{"formula": "Br2Cl4PdSe2", "sg": "P-1", "case": "at p = 2 GPa", "xc": "HSE06+D3", "remark": "doubtful: it relaxed to a cell whose proportions differ from the given one's by over 8%", "lowest zone-center optical phonon frequency (negative if imaginary) [1/cm]": 41.92}